First-principles data

crystal, system, method, remark, result
bare monoclinic ZrO2(-111), "C atom (in C3H9Si; bonded to 3 H and Si; one of 3 alike) of reacted SiMe3F (split into C3H9Si (on O) and F (on Zr)), coverage 0.75 per nm²", r²SCAN ΔSCF on r²SCAN+rVV10 geometries, "its lab check passed, but had no case like this; other products may be lower", "core-level C 1s binding energy (from the vacuum level of the adsorbate-free surface, calibrated to one measured line) 289.19 eV"
β-Si3N4(0001) with 6.0 F and 6.0 NH per nm², "C atom (in C11H13Hf; bonded to H, 2 C and Hf; one of 10 alike) of reacted HfCp2Me2 (split into C11H13FHf (with F from the slab, with no bond to the surface) and CH3 (on Si)), coverage 0.67 per nm²", PBEsol ΔSCF on r²SCAN+rVV10 geometries, "its lab check passed, but had no case like this; other products may be lower", "core-level C 1s binding energy (from the vacuum level of the adsorbate-free surface, calibrated to one measured line) 290.05 eV"
"hydroxylated monoclinic HfO2(-111), with 2.3 terminal OH and 2.3 bridging OH per nm²", "C atom (bonded to 3 H and Si) of intact adsorbed SiMeCl3, coverage 0.76 per nm²", HSE06 ΔSCF on r²SCAN+rVV10 geometries, "its lab check passed, but had no case like this; at best metastable, as a reacted form is lower", "core-level C 1s binding energy (from the vacuum level of the adsorbate-free surface, calibrated to one measured line) 289.58 eV"
α-cristobalite-type SiO2(101) with a surface fluorine concentration of 4.9 × 10¹⁸ atoms m⁻², "C atom (bonded to 3 H and C; one of 2 alike) of intact adsorbed AlMe2(OiPr), coverage 0.61 per nm²", PBEsol ΔSCF on r²SCAN+rVV10 geometries, "its lab check passed, but had no case like this", "core-level C 1s binding energy (from the vacuum level of the adsorbate-free surface, calibrated to one measured line) 291.12 eV"
"Pt(111), with a quarter layer of O in fcc hollows (2×2)", "C atom (in C9H15Pt; bonded to 3 H and Pt; 4.4 Å above the adsorbate-free surface's top heavy atom; one of 2 alike) of the adsorbed product of the step Pt(MeCp)Me3 → C9H15Pt* + H* (Pt(MeCp)Me3 dissociates at a C-H bond of the ring's methyl), coverage 0.94 per nm²", PBEsol ΔSCF on r²SCAN+rVV10 geometries, "its lab check passed, but had no case like this; the program warned about the relaxation's electronic state; the product may have lower forms; a charge-transfer final state, so the main line may lie higher", "core-level C 1s binding energy (from the Fermi level, calibrated to one measured line) 283.72 eV"
bare Cu(111) surface, "C atom (bonded to 3 H and N; one of 4 alike) of intact adsorbed Hf(NEtMe)4, coverage 0.67 per nm²", PBEsol ΔSCF on r²SCAN+rVV10 geometries, "its lab check passed, but had no case like this", "core-level C 1s binding energy (from the Fermi level, calibrated to one measured line) 285.23 eV"
bare Ru(0001) surface, "C atom (in C5O5W; bonded to O and W, and to 2 Ru of the surface) of the adsorbed product of the step W(CO)6 → W(CO)5* + CO*, coverage 0.99 per nm²", r²SCAN ΔSCF on r²SCAN+rVV10 geometries, "its lab check passed, but had no case like this; the product may have lower forms", "core-level C 1s binding energy (from the Fermi level, calibrated to one measured line) 285.41 eV"
hydroxylated w-ZnO(0001) with a bridging OH coverage of 5.6 nm⁻², "C atom (bonded to 3 H and N; C-N 1.45 Å; one of 4 alike) of intact adsorbed HfCp(NMe2)3, coverage 0.92 per nm²", r²SCAN ΔSCF on r²SCAN+rVV10 geometries, "its lab check passed, but had no case like this; the slab has an unscreened polarization field; partly dissociated, with a bond stretched by over 18%; the slab's own field lowers the top's lines by roughly 0.2 eV against the substrate's; a bond of the surface opens", "core-level C 1s binding energy (from the vacuum level of the adsorbate-free surface, calibrated to one measured line) 287.86 eV"